## Rh2ZrIn (space group I4/mmm)
r²SCAN results
volume: 16.9 Å³ per atom

## K3TaTeSe3 (space group R3m)
r2SCAN+rVV10 results
volume: 33.1 Å³ per atom

## orthorhombic Ag1 O6 Pt3 (space group Cmmm)
r²SCAN results
volume: 11.7 Å³ per atom

## hexagonal Au1 K3 Na2 P2 (space group P6₃/mmc)
r2SCAN+rVV10 results
volume: 28.3 Å³ per atom